DFT results

ScPS4 [P-1] | r²SCAN | high-frequency dielectric constant ε∞ (r2SCAN) 5.43
matlockite (lead chloride fluoride) | r²SCAN | high-frequency dielectric constant ε∞ (r2SCAN) 4.34
Cs2GeSbAs [C2/m, No. 12] | r²SCAN | high-frequency dielectric constant ε∞ (r2SCAN) 6.42
Na2PdH4 [I4/mmm] | r²SCAN | high-frequency dielectric constant ε∞ (r2SCAN) 3.37
dirubidium telluride [P63/mmc, No. 194] | r²SCAN | high-frequency dielectric constant ε∞ (r2SCAN) 3.97
LiLaTa2O7 [I-4m2] | r²SCAN | high-frequency dielectric constant ε∞ (r2SCAN) 4.05
AgK2As [Cmcm, No. 63] | r²SCAN | high-frequency dielectric constant ε∞ (r2SCAN) 6.27
cubic yttrium oxide fluoride [F-43m, No. 216] | r²SCAN | high-frequency dielectric constant ε∞ (r2SCAN) 3.33